Computed values

reaction SnCl4(g) + SiH4(g) → Sn(SiH3)Cl3(g) + HCl(g)
functional: PBE0-D3(BJ)//ωB97X-D3(BJ)
remark: not checked against measurements
ΔH‡ (298 K, singlet path, vs. separated reactants): 174.1 kJ/mol

gas-phase dissociative electron attachment e⁻ + WF5(NEt2) → WF5 + NEt2⁻
functional: ωB97M-V//ωB97X-D3(BJ)
remark: not checked against measurements
thermochemical threshold at 0 K: 2.31 eV